Calculated properties

Calculations on MnGaSi (manganese gallium silicide) in Imma with r2SCAN yield a heat of formation of -0.07 eV/atom.

With r2SCAN, we obtain for Ba3B2 (barium boride) in I4/mmm a heat of formation of -0.02 eV/atom.

With r2SCAN+rVV10, we obtain for SnGeSiS6 in P21/c a heat of formation of -0.54 eV/atom.

Calculations on ThFeAsN in P4/nmm with r2SCAN yield a heat of formation of -1.25 eV/atom.

With r2SCAN+rVV10, we obtain for Ti3PtP2 in P-4m2 a heat of formation of -1.06 eV/atom.

Calculations on Sr4Sb2O9 in P21/c with r2SCAN yield a heat of formation of -2.52 eV/atom.

Calculations on Sr3Y2Fe2Nb2As2N6S in I4/mmm with r2SCAN yield a heat of formation of -1.39 eV/atom.

Calculations on Sr2FeCrO5 (strontium iron chromium oxide) in P-6m2 with r2SCAN+U yield a heat of formation of -2.48 eV/atom.

Calculations on intermetallic V2RuAg in I4/mmm (no spin) with r2SCAN yield a heat of formation of 0.16 eV/atom.

Calculations on PdCr2Se4 (palladium chromium selenide) in P-1 with r2SCAN+rVV10 yield a heat of formation of -0.66 eV/atom.

With r2SCAN, we obtain for TaCoSi2 (tantalum cobalt silicide) in Pbam a heat of formation of -0.52 eV/atom.

With r2SCAN+rVV10, we obtain for Bi2CuAlS5 (bismuth copper aluminum sulfide) in P21/m a heat of formation of -0.58 eV/atom.

With r2SCAN+rVV10, we obtain for Ge3Sb4 in P2/m (no spin) a heat of formation of 0.05 eV/atom.

With r2SCAN+rVV10, we obtain for Cu5Se3 (copper selenide) in P-3m1 a heat of formation of -0.13 eV/atom.

Calculations on Ga5Ge3 (gallium germanide) in C2 with r2SCAN yield a heat of formation of 0.07 eV/atom.

With r2SCAN+rVV10, we obtain for NbSbSe4 in P2/m a heat of formation of -0.59 eV/atom.